ThSiO4 (I41/amd) / DD-r2SCANH with spin-orbit coupling / theoretical band gap: 8.42 eV
hexagonal Hf5Al3C (P63/mcm) / r²SCAN / theoretical band gap: 0.00 eV
tetragonal KBa4Sb3O (I4/mcm) / evGW0 / theoretical band gap: 2.16 eV
rhombohedral ordered Mg0.9375Cd0.0625B9N (R3m) / HSE06 / theoretical band gap: 2.32 eV